Simulation summary

the study of a defect (r2SCAN+rVV10, against HSE06's band edges) gives an oxygen interstitial defect (O_i) in tetragonal In2AsP in P-4m2 a defect's formation energy in mid-gap, under the growth that favours it of 1.71 eV and an interstitial's formation energy in mid-gap, from its element of -1.57 eV. the study of a defect (r2SCAN, against HSE06's band edges) predicts that substitutional indium (In_Si) in Si has a defect's formation energy in mid-gap, under the growth that favours it of 1.45 eV.